compound & case & theory & result \\
\hline
aqueous [ReO3Cl(H2O)2] & distorted octahedral, singlet & ωB97M-V/SMD//B3LYP-D4 with no outer waters & HOMO level -10.888 eV; LUMO level (possibly a diffuse orbital) -0.815 eV; implicit-solvent free energy of solvation -125.4 kJ/mol; electric dipole moment (μ) 11.67 D \\
aqueous [Cr(NH3)4(OH)(H2O)]²⁺ ion & octahedral, spin multiplicity 4 & ωB97M-V/SMD//B3LYP-D4 with no outer waters & HOMO level -9.950 eV; LUMO level (possibly a diffuse orbital) 0.469 eV; implicit-solvent free energy of solvation -896.8 kJ/mol; dipole moment about the center of mass 9.19 D \\
aqueous [Pt(C2H4NO2)(H2O)2]⁺ & square planar, singlet, ligand bound by 1 amine N and 1 carboxyl O; ligand, in any protonation state: glycinate & ωB97M-V/SMD//B3LYP-D4 with no outer waters & HOMO level -9.809 eV; LUMO level (possibly a diffuse orbital) 0.497 eV; implicit-solvent free energy of solvation -379.4 kJ/mol; dipole moment about the center of mass 14.95 D \\
[Ce(SO4)2(H2O)6]- (solvent: water) & tricapped trigonal prismatic, doublet, ligand bound by 3 sulfuryl O; ligand, in any protonation state: sulfate & ωB97M-V/SMD//B3LYP-D4 with no outer waters & HOMO level -8.703 eV; LUMO level (possibly a diffuse orbital) 0.409 eV; implicit-solvent free energy of solvation -610.8 kJ/mol; dipole moment about the center of mass 32.71 D \\